KRbS<sub>3</sub> [Cmc2<sub>1</sub>, No. 36], (100) surface plane, 7.4 Å thick film by HSE06@PBE -> calculated smallest direct gap 2.698 eV
Pb<sub>2</sub>SrBaO<sub>6</sub> [Imm2, No. 44] by SevenNet-0 (machine-learned potential) -> highest zone-centre vibration of the computed cell 562.2 cm⁻¹